According to anisotropic Eliashberg theory in r2SCAN, BeCr$_{3}$SiB$_{4}$ (#44) has a superconducting transition temperature from anisotropic Eliashberg theory with the r2SCAN functional of 1.5 K.
At the anisotropic Eliashberg theory in r2SCAN level, W$_{2}$ScN$_{4}$ (#58) shows a superconducting transition temperature from anisotropic Eliashberg theory with the r2SCAN functional of 12.2 K.
At the anisotropic Eliashberg theory in r2SCAN level, AlB2-type TaB$_{2}$ (#191) shows a superconducting transition temperature from anisotropic Eliashberg theory with the r2SCAN functional of 15.5 K.
According to anisotropic Eliashberg theory in r2SCAN, Mg2NiAl3 (P63/mmc) has a superconducting transition temperature from anisotropic Eliashberg theory with the r2SCAN functional of 0.0 K.
At the anisotropic Eliashberg theory in r2SCAN level, Zr$_{5}$Sc$_{3}$N$_{8}$ (#166) shows a superconducting transition temperature from anisotropic Eliashberg theory with the r2SCAN functional of 8.0 K.
At the anisotropic Eliashberg theory in r2SCAN level, ZrGe$_{3}$ (#63) shows a superconducting transition temperature from anisotropic Eliashberg theory with the r2SCAN functional of 0.6 K.
At the anisotropic Eliashberg theory in r2SCAN level, RuNbSi (#189) shows a superconducting transition temperature from anisotropic Eliashberg theory with the r2SCAN functional of 14.5 K. Measurements on RuNbSi (TiFeSi type, oI36, Ima2) find a superconducting temperature of 2.65 K.
According to anisotropic Eliashberg theory in r2SCAN, Ti2GaN (P63/mmc) has a superconducting transition temperature from anisotropic Eliashberg theory with the r2SCAN functional of 0.0 K.
According to anisotropic Eliashberg theory in r2SCAN, Ti$_{2}$Mg$_{3}$Sc$_{2}$B$_{12}$N (#160) has a superconducting transition temperature from anisotropic Eliashberg theory with the r2SCAN functional of 40.9 K.
According to anisotropic Eliashberg theory in r2SCAN, ScTa4C4 (I4/m) has a superconducting transition temperature from anisotropic Eliashberg theory with the r2SCAN functional of 0.0 K.
According to anisotropic Eliashberg theory in r2SCAN, PdPb2Bi2 (P4/nmm) has a superconducting transition temperature from anisotropic Eliashberg theory with the r2SCAN functional of 6.0 K.
According to anisotropic Eliashberg theory in r2SCAN, D022 Pd$_{3}$Ta has a superconducting transition temperature from anisotropic Eliashberg theory with the r2SCAN functional of 0.0 K.
At the anisotropic Eliashberg theory in r2SCAN level, Dy$_{5}$AsSe$_{5}$ (#12) shows a superconducting transition temperature from anisotropic Eliashberg theory with the r2SCAN functional of 0.0 K.
At the anisotropic Eliashberg theory in r2SCAN level, NbZr$_{6}$N$_{8}$ (#8) shows a superconducting transition temperature from anisotropic Eliashberg theory with the r2SCAN functional of 4.4 K.
At the anisotropic Eliashberg theory in r2SCAN level, NbZr$_{3}$Sc$_{4}$N$_{8}$ (#139) shows a superconducting transition temperature from anisotropic Eliashberg theory with the r2SCAN functional of 3.5 K.
At the anisotropic Eliashberg theory in r2SCAN level, TaZrB$_{4}$ (#191) shows a superconducting transition temperature from anisotropic Eliashberg theory with the r2SCAN functional of 0.6 K.